First-principles data

Task: estimate the ωB97M-V//ωB97X-D3(BJ) result for the gas-phase dissociation As(vinyl)2⁺ → As(vinyl) + C2H3⁺ (remark: not checked against measurements).
Answer: dissociation energy at 0 K 4.19 eV

Q: What does ωB97M-V//ωB97X-D3(BJ) give for loss of neutral OH from gas-phase Pb(OH)⁺ to give Pb⁺ (remark: not checked against measurements)?
A: The dissociation energy at 0 K is 2.78 eV.

Task: estimate the ωB97M-V//ωB97X-D3(BJ) result for the gas-phase dissociation AlMe2(AsH3)⁺ → AlMe(AsH3)⁺ + CH3 (remark: not checked against measurements).
Answer: dissociation energy at 0 K 3.64 eV

Q: What does ωB97M-V//ωB97X-D3(BJ) give for the gas-phase dissociation GaMe(NMe2)⁺ → GaMe⁺ + NMe2 (remark: not checked against measurements)?
A: The dissociation energy at 0 K is 3.20 eV.

Task: estimate the ωB97M-V//ωB97X-D3(BJ) result for the gas-phase dissociation Si(CH2tBu)Cl3⁻ → SiCl3 + CH2tBu⁻ (remark: not checked against measurements).
Answer: dissociation energy at 0 K 4.10 eV

Task: estimate the ωB97M-V//ωB97X-D3(BJ) result for IrOF⁺ → IrO⁺ + F (gas phase) (remark: not checked against measurements).
Answer: dissociation energy at 0 K 3.93 eV

Task: estimate the ωB97M-V//ωB97X-D3(BJ) result for the gas-phase dissociation Ta(NMe2)3⁺ → Ta(NMe2)2⁺ + NMe2 (remark: not checked against measurements; a ground state's spin is unsure; spin-contaminated).
Answer: dissociation energy at 0 K 4.46 eV

Q: What does ωB97M-V//ωB97X-D3(BJ) give for the CF2I + F⁺ dissociation channel of isolated CF3I⁺ (remark: not checked against measurements)?
A: The dissociation energy at 0 K is 12.46 eV.

Q: What does ωB97M-V//ωB97X-D3(BJ) give for the gas-phase dissociation Mn(MeCp)(CO)2⁻ → Mn(CO)2⁻ + MeCp (remark: not checked against measurements; a ground state's spin is unsure; spin-contaminated)?
A: The dissociation energy at 0 K is 4.17 eV.

Q: What does ωB97M-V//ωB97X-D3(BJ) give for the gas-phase dissociation Rh(iPr-amd)(CO)⁻ → Rh(CO)⁻ + iPr-amd (iPr-amd: N,N'-diisopropylacetamidinato) (remark: not checked against measurements)?
A: The dissociation energy at 0 K is 3.42 eV.

Q: What does ωB97M-V//ωB97X-D3(BJ) give for cleavage of free LaCl3(AsH3)⁺ into LaCl3 and AsH3 with the charge remaining on LaCl3 (remark: not checked against measurements)?
A: The dissociation energy at 0 K is 1.47 eV.

Task: estimate the ωB97M-V//ωB97X-D3(BJ) result for the dissociation of SnFCl⁻ into SnF and Cl⁻ in the gas phase (remark: not checked against measurements).
Answer: dissociation energy at 0 K 1.79 eV

Q: What does ωB97M-V//ωB97X-D3(BJ) give for the SnBr⁻ + F dissociation channel of isolated SnFBr⁻ (remark: not checked against measurements)?
A: The dissociation energy at 0 K is 5.08 eV.

Q: What does ωB97M-V//ωB97X-D3(BJ) give for the gas-phase dissociation InHMeCl⁺ → InHMe + Cl⁺ (remark: not checked against measurements)?
A: The dissociation energy at 0 K is 7.97 eV.

Task: estimate the ωB97M-V//ωB97X-D3(BJ) result for the gas-phase dissociation ZnMeCl⁺ → ZnMe + Cl⁺ (remark: not checked against measurements).
Answer: dissociation energy at 0 K 7.35 eV

Q: What does ωB97M-V//ωB97X-D3(BJ) give for the reaction CHF2CH2⁺(g, rearranged) → C2H3F(g) + F⁺(g) (parent molecule: 2,2-difluoroethyl radical) (remark: not checked against measurements)?
A: The dissociation energy at 0 K is 12.25 eV.